First-principles data

At the MACE-MPA-0 (machine-learned potential) level, a (100) slab of InLa$_{2}$Pd$_{2}$ (P4/mbm, No. 127) (11.7-Å-thick slab) shows a surface energy γ of 0.96 J m⁻². According to HSE06, a (101) slab of Co$_{3}$Si (I4/mcm, No. 140) (4.0-Å-thick slab) (remark: doubtful: it includes the strain energy of another functional's geometry) has a surface energy γ of 1.47 J m⁻².